DFT results

| crystal | space group | case | functional | remark | E$_f$ [eV per atom] | observed |
|---|---|---|---|---|---|---|
| GeBi$_3$SbSe$_7$ | P3m1 | - | DFT (r2SCAN) | doubtful: it includes the strain energy of another functional's geometry | -0.32 | - |
| Bi3SbS6 | R3m | - | revPBE+D3(BJ) | doubtful: it includes the strain energy of another functional's geometry | -0.50 | - |
| PbGeBr6 | P312 | - | DFT-LDA | doubtful: it includes the strain energy of another functional's geometry | -0.87 | - |
| Sn$_2$CuAgNi$_4$ | R3m | - | DFT (r2SCAN) | doubtful: it includes the strain energy of another functional's geometry | 0.06 | - |
| InMo$_3$S$_3$ | P6$_3$/m | - | DFT (r2SCAN) | - | -0.62 | - |
| SrCaZrTiO6 | P4/n | - | MACE-MPA-0 (machine-learned potential) | - | -3.31 | - |
| Ru$_2$W$_2$GeSi$_7$ | Pm | - | DFT (PBEsol) | - | -0.36 | - |
| AlLuSc$_2$O$_6$ | P$\bar{6}$m2 | - | MACE-MPA-0+D3(BJ) (machine-learned potential) | - | -3.51 | - |
| HgInGaTe4 | I-4 | - | DFT (PBE) | - | -0.30 | - |
| SrAl2ZrO6 | I-42m | - | DFT (r2SCAN) | - | -3.36 | - |
| TiHf2S4Se2 | - | sheet | PW91 | doubtful: it includes the strain energy of another functional's geometry | -1.44 | - |
| Mn2SeTe | P-6m2 | - | optB88-vdW | - | -0.26 | - |
| ReSSe | R3m | - | rVV10 | - | -0.19 | - |
| TaAg$_3$Eu$_2$N$_4$ | C2/c | - | PBE+U | - | -0.51 | - |
| SnSi$_5$C$_6$ | P3m1 | - | DFT-LDA | doubtful: it includes the strain energy of another functional's geometry | 0.01 | - |
| Ru2Co2Ni | R3m | - | DFT (PBEsol) | - | 0.16 | - |
| nevskite (bismuth monoselenide) | - | - | PBE+D3(BJ) | - | -0.33 | formation enthalpy -44 kJ/mol (298.15 K, solution calorimetry) |
| Al$_4$Ga$_3$P$_7$ | R3m | R3m order with 43% unlike pairs | revPBE+D3(BJ) | doubtful: it includes the strain energy of another functional's geometry | -0.49 | - |
| Sn$_2$Cu$_5$Ag$_4$Sb | Cm | - | PBE+D3 | doubtful: it includes the strain energy of another functional's geometry | 0.05 | - |
| VZrHfN$_3$ | Imm2 | - | DFT (PBEsol) | - | -1.66 | - |
| GaScN$_2$ | P$\bar{3}$m1 | - | DFT (PBE) | doubtful: it includes the strain energy of another functional's geometry | -0.93 | - |
| sodium bismuth titanate | R3 | - | DFT (PBE) | - | -2.44 | - |
| VNb$_2$TaN$_4$ | R3m | - | LAK | doubtful: it includes the strain energy of another functional's geometry | -0.99 | - |
| Pb5S2Se2Te | Amm2 | - | PW91 | doubtful: it includes the strain energy of another functional's geometry | -0.49 | - |
| SnGe$_3$Si$_2$N$_8$ | Pm | - | DFT (PBEsol) | doubtful | -0.45 | - |
| berlinite-type gallium phosphate | - | - | DFT (PBE) | - | -2.12 | formation enthalpy -1413 kJ/mol (trigonal) |
| InAlSe3 | R32 | - | SevenNet-l3i5 (machine-learned potential) | - | -0.59 | - |
| SrHF | F-43m | - | PET-MAD-S 1.6 (machine-learned potential) | - | -2.46 | - |
| Fe$_3$CoB$_4$ | Pm | - | WC | doubtful: it includes the strain energy of another functional's geometry | -0.44 | - |
| InB$_2$P$_3$ | Cmcm | - | rev-vdW-DF2 | - | 0.30 | - |
| Ti$_2$ScLuO$_7$ | C2/m | - | DFT (PBEsol) | - | -3.34 | - |
| TiGeO4 | Cmmm | - | DFT (PBE) | doubtful: it includes the strain energy of another functional's geometry | -2.29 | - |